Formula, Space group, System, Theory, Shortest iodine-oxygen distance [angstrom], I–vacancy distance (vacancy on the nearest ideal Ir site) [angstrom]
tetragonal IrO2 (iridium oxide), P4_2/mnm, "iodine trapped by the iridium vacancy, nearest neighbors of I: 6 O", r²SCAN, 2.01, 0.00